First-principles data

DFT (PBEsol) run on monoclinic ordered Hf0.4Zr0.6N (C2/m) finished: mean density of states in a window of roughly ±0.2 eV centred on EF = 0.324 states/eV per atom
DFT-LDA run on monoclinic MoZrSe2Te2 (Cm), two-dimensional (2D) nanosheet, 1 layer finished: mean density of states in a window of roughly ±0.2 eV centred on EF = 0.447 states/eV per atom
DFT-LDA run on orthorhombic MnCrAs2 (Pmc2_1), (010) face, 6.1 Å film finished: mean density of states in a window of roughly ±0.2 eV centred on EF = 0.683 states/eV per atom, spin polarisation of the electronic states near the Fermi level = 0.03 %, largest atomic spin magnetic moment = 3.281 μ_B
r2SCAN+D3(BJ)-ATM run on orthorhombic ordered Hf0.5Ti0.5N (Pmmn) finished: mean density of states in a window of roughly ±0.2 eV centred on EF = 0.320 states/eV per atom
PBEsol+U run on WMoO4 (Cmmm) finished: mean density of states in a window of roughly ±0.2 eV centred on EF = 0.289 states/eV per atom
r2SCAN meta-GGA run on monoclinic Al6NbTi (C2/m), (010) face, 9.6 Å film finished: mean density of states in a window of roughly ±0.2 eV centred on EF = 0.553 states/eV per atom
DFT (PBEsol) run on Co2Pd (Immm), (100) surface, 6.5 Å film finished: mean density of states in a window of roughly ±0.2 eV centred on EF = 1.065 states/eV per atom, spin polarisation of the electronic states near the Fermi level = -70.69 %, largest atomic spin magnetic moment = 1.980 μ_B
DFT-LDA run on MnP-type platinum silicide finished: mean density of states in a window of roughly ±0.2 eV centred on EF = 0.234 states/eV per atom